Computed values

- tetragonal GeSiW [No. 107], neutral interstitial boron (B_{i}), 27-atom simulation cell: PBEsol largest shift of a host atom 0.263 Å
- orthorhombic ordered Ga0.2Al0.8As(100) [No. 44], film thickness 4.0 Å: PBEsol electron affinity 3.8 eV
- trigonal Cd3Mg3S5Se [No. 156], neutral magnesium-site vacancy (V_{Mg}) (next to 1 S and 3 Se), 36-atom simulation cell: PBE calculated widest gap near the Fermi level 1.319 eV, calculated gap between filled and empty levels 0.000 eV
- wurtzite cadmium selenide(10-10) [No. 186], film thickness 18.6 Å: PBE+D3(BJ) electron affinity 4.6 eV; vs measured: CdSe (hexagonal, P63mc): electron affinity 4.95 eV
- rhombohedral CHfNNb [No. 160], neutral niobium-site vacancy (V_{Nb}), relative to the pure elements, supercell of 28 atoms: PET-OMat-S (machine-learned potential) defect formation energy 3.1 eV
- tetragonal CuGaS2 (copper gallium sulfide) [No. 123]: PBEsol calculated band gap 0.0 eV; vs measured: CuGaS2 (chalcopyrite, I-42d): band gap 2.44 eV
- rhombohedral Sb2SeTe2 [No. 160], isolated sheet, 3-layer stack: SevenNet-0+D3(BJ) (machine-learned potential) cleavage energy 0.5 J/m2
- trigonal InN3Sc2 [No. 156]: LDA volume 14 Å³/atom
- 2H-TaS2 [P63/mmc], sheet, 4 layers: r²SCAN+D3(BJ) cleavage energy 0.5 J/m2
- orthorhombic BrGePPb [No. 31], isolated sheet, layer number N = 1: HSE06 calculated band gap 1.2 eV
- cubic scandium nitride: PW91 (remark: doubtful: it includes the strain energy of another functional's geometry) energy of formation -2.0 eV/atom; vs measured: formation enthalpy -284.5 kJ/mol (single crystal, 298 K)
- tetragonal ordered Zn0.5Cd0.5O(110) [No. 123], film thickness 4.5 Å: PBEsol calculated band gap 0.0 eV